Simulation summary

| compound | system | theory | remark | result |
|---|---|---|---|---|
| CHCC adsorbed on Mo(321) | - | rev-vdW-DF2 | - | net Bader charge on the adsorbate -1.57 e; work function change on adsorption (one adsorbate per 1.11 nm²) -0.01 eV; highest harmonic wavenumber of the adsorbate 3043 cm-1 |
| HF on α-cristobalite SiO₂(101) with 4.9 NH₂/nm² | coverage 0.61 × 10¹⁴ cm⁻², molecular state | r2SCAN+rVV10 | the surface is metastable, as it has a lower form | net Bader charge on the adsorbate -0.11 e; vacuum level shift on adsorption 0.36 eV |
| Ta(NMe2)5 adsorbed on bare cubic TaN(100), distorted | coverage 0.65 per nm², intact | r2SCAN+rVV10 | partly dissociated, with a bond stretched by over 18%; the thin slab distorts; the surface is metastable, as it has a lower form | net Bader charge on the adsorbate -0.30 e; work function change on adsorption -0.68 eV |
| atomic N adsorbed on N/Ti-terminated TiN(100) | - | rev-vdW-DF2 | - | net Bader charge on the adsorbate -0.76 e; work function change on adsorption (one adsorbate per 1.07 nm²) 0.33 eV; highest harmonic wavenumber of the adsorbate 685 cm-1 |
| SiHI on Ni-terminated δ-Ni₂Si(100), axes b < a < c | - | rev-vdW-DF2 | - | net Bader charge on the adsorbate 0.26 e; work function change on adsorption (one adsorbate per 1.05 nm²) -0.08 eV; highest harmonic wavenumber of the adsorbate 2065 cm-1 |
| CCO on the (211) surface of rhodium precovered with 5.6 oxygen atoms per nm² | periodic surface cell of 1.07 square nanometres | rev-vdW-DF2 | the search may have missed a lower arrangement of the layer | net Bader charge on the adsorbate -0.50 e; work function change on adsorption 0.31 eV; highest harmonic wavenumber of the adsorbate 1739 cm-1 |
| SiMe3(NHSiMe3) adsorbed on Ge(100)-(2×1), with one Cl on each dimer atom | coverage 0.78 × 10¹⁴ cm⁻², molecular state | r2SCAN+rVV10 | - | net Bader charge on the adsorbate 0.03 e; vacuum level shift on adsorption -0.05 eV |
| HF on the As-dimer-terminated GaAs(100)-(2×2) surface with one H on each dimer | coverage 0.78 × 10¹⁴ cm⁻², molecular state | r2SCAN+rVV10 | - | net Bader charge on the adsorbate -0.06 e; vacuum level shift on adsorption 0.06 eV |
| RuH(ads) on RuAl(100) with Al termination | - | rev-vdW-DF2 | - | net Bader charge on the adsorbate -1.93 e; work function change on adsorption (one adsorbate per 1.07 nm²) 0.32 eV; highest harmonic wavenumber of the adsorbate 1785 cm-1 |
| SiMe3(NHSiMe3) adsorbed on fluorinated α-Al2O3(0001), with 15.3 bridging F per nm² | coverage 0.73 × 10¹⁴ cm⁻², molecular state | r2SCAN+rVV10 | - | net Bader charge on the adsorbate 0.03 e; vacuum level shift on adsorption 0.05 eV |
| BuNH2 adsorbed on amorphous Si3N4 with 4.3 NH2 and 4.3 NH per nm² | coverage 0.86 × 10¹⁴ cm⁻², molecular state | r2SCAN+rVV10 | one small patch, and a learned potential made the glass; the surface is metastable, as it has a lower form; a bond of the surface opens | net Bader charge on the adsorbate 0.00 e; vacuum level shift on adsorption -0.45 eV |
| hydroxylated monoclinic HfO₂(1̄11) with 2.3 terminal OH, 2.3 bridging OH and 2.3 H₂O per nm², with SiH₃(NiPr₂) adsorbed | coverage 0.76 × 10¹⁴ cm⁻², molecular state | r2SCAN+rVV10 | - | net Bader charge on the adsorbate 0.04 e; vacuum level shift on adsorption -0.46 eV |
| AlH(CH₃)₂Br(ads) on Al₃Ti(110) with Al termination | - | rev-vdW-DF2 | some starts fell apart, so it may be short-lived | net Bader charge on the adsorbate -1.34 e; work function change on adsorption (one adsorbate per 1.4 nm²) -0.02 eV; highest harmonic wavenumber of the adsorbate 3010 cm-1 |
| CH₃C(O)CC(CH₃)O on Al/Rh-terminated RhAl(110) | - | rev-vdW-DF2 | - | net Bader charge on the adsorbate -1.27 e; work function change on adsorption (one adsorbate per 1.01 nm²) -0.90 eV; highest harmonic wavenumber of the adsorbate 3061 cm-1 |
| SiH₂SiH₂ adsorbed on the Si-terminated (112) surface of tetragonal MoSi₂ | - | rev-vdW-DF2 | some starts fell apart, so it may be short-lived | net Bader charge on the adsorbate 0.07 e; work function change on adsorption (one adsorbate per 1.24 nm²) 0.10 eV; highest harmonic wavenumber of the adsorbate 2120 cm-1 |
| ZnEt2 adsorbed on Ru(0001), with a quarter layer of O in hcp hollows (2×2) | coverage 0.57 per nm², intact | r2SCAN+rVV10 | at best metastable, as a reacted form is lower in r2SCAN+rVV10 | net Bader charge on the adsorbate 0.13 e; work function change on adsorption -0.43 eV |
| MeOH adsorbed on Si(100)-(2×1), with one NH2 and one H on each dimer, and every NH2 on the same side of the row | coverage 0.85 × 10¹⁴ cm⁻², molecular state | r2SCAN+rVV10 | - | net Bader charge on the adsorbate -0.04 e; vacuum level shift on adsorption -0.06 eV |
| cyclo[CH2CH2CHCHCH] adsorbed on Si-terminated HfSi(210) (axes b < c < a) | - | rev-vdW-DF2 | - | net Bader charge on the adsorbate -1.05 e; work function change on adsorption (one adsorbate per 1.07 nm²) -0.40 eV; highest harmonic wavenumber of the adsorbate 3076 cm-1 |
| COH adsorbed on the Al-terminated θ-CuAl₂(001) surface | - | rev-vdW-DF2 | - | net Bader charge on the adsorbate -1.87 e; work function change on adsorption (one adsorbate per 1.46 nm²) 0.01 eV; highest harmonic wavenumber of the adsorbate 3616 cm-1 |
| O adatom on Ir(111) precovered with 3.9 C atoms per nm² | periodic surface cell of 1.03 square nanometres | rev-vdW-DF2 | the search may have missed a lower arrangement of the layer | net Bader charge on the adsorbate -0.74 e; work function change on adsorption 0.08 eV; highest harmonic wavenumber of the adsorbate 511 cm-1 |
| SiCl₄(ads) on clean Re(0001) | coverage 0.95 × 10¹⁴ cm⁻², molecular state | r2SCAN+rVV10 | at best metastable, as a reacted form is lower in r2SCAN+rVV10 | net Bader charge on the adsorbate -0.05 e; work function change on adsorption -0.95 eV |
| CH2C adsorbed on Co/Si-terminated CoSi2(110) | - | rev-vdW-DF2 | - | net Bader charge on the adsorbate -1.50 e; work function change on adsorption (one adsorbate per 1.21 nm²) -0.24 eV; highest harmonic wavenumber of the adsorbate 3087 cm-1 |
| AlMe2(OiPr) adsorbed on Si0.5Ge0.5(100)-(2×1), with one H on each dimer atom | coverage 0.82 × 10¹⁴ cm⁻², molecular state | r2SCAN+rVV10 | one random arrangement of the alloy; at best metastable, as a reacted form is lower in r2SCAN+rVV10 | net Bader charge on the adsorbate -0.01 e; vacuum level shift on adsorption 0.29 eV |
| CH₃N* on Si-terminated TiSi₂(021) (C49 phase, cell with a < c < b) | - | rev-vdW-DF2 | - | net Bader charge on the adsorbate -1.27 e; work function change on adsorption (one adsorbate per 1.36 nm²) -0.23 eV; highest harmonic wavenumber of the adsorbate 2981 cm-1 |